First-principles data

Calculations on AuBiS₂ in R3̄m ((0001) biaxial strain, ε = -1.5%) with N12 yield a calculated smallest direct gap of 1.715 eV.